CuNi (Cmmm, orthorhombic) / rev-vdW-DF2 (remark: doubtful) / density of states within about 0.2 eV of the Fermi energy: 0.897 states/eV per atom
Te<sub>2</sub>V, nanosheet, +1% in-plane biaxial strain / DFT-HSE06 (remark: doubtful: this k-mesh is coarse for a metal) / electron work function: 5.04 eV
BiFe<sub>2</sub>O<sub>6</sub>Ru (R3, rhombohedral) / DFT-PBEsol / formation energy per atom: -1.08 eV per atom
AgBiO2 (P4mm), at 6 GPa / DFT-PBE / atomic volume: 14.8 Å³/atom